Sr<sub>2</sub>Bi<sub>2</sub>CuTi<sub>3</sub>O<sub>12</sub> (C2) was studied in DFT (r2SCAN), where its shear modulus G equals 40 GPa and its modulus of elasticity equals 108 GPa. Within DFT (r2SCAN), Bi<sub>4</sub>CuSnIr<sub>7</sub>Te<sub>3</sub>Se<sub>8</sub> (R3) is found to have a shear modulus G of 69 GPa and a modulus of elasticity of 173 GPa. Within DFT (r2SCAN), CaGa2Al2Ti5N10 (P3m1) is found to have a shear modulus G of 141 GPa and a modulus of elasticity of 351 GPa. K<sub>2</sub>AgAlSb<sub>2</sub> (Ibam) was studied in DFT (r2SCAN), where its shear modulus G equals 14 GPa and its modulus of elasticity equals 36 GPa.